Computed values

We ran LDA on Zr3Pd3Al2Ga (space group Amm2) (Amm2 order with 33% unlike pairs) and found that its density of states within about 0.4 eV of the Fermi level is 0.524 states/eV per atom. When BiSb3S3 (space group R-3m) is calculated with r2SCAN+rVV10, the density of states within about 0.4 eV of the Fermi level is 0.086 states/eV per atom.